compound & symmetry & method & remark & electron effective mass [m_e] \\
\hline
Sn3SiO8 & P-4m2 & DFT (PBEsol) & - & 0.36 \\
NaAlSnPbO6 & R3 & WC & - & 0.26 \\
CdAlSbSe & R3m & r²SCAN+D4 & - & 0.13 \\
Ba$_2$Sr$_3$SnS$_6$ & C2 & DFT (PBEsol) & doubtful & 0.44 \\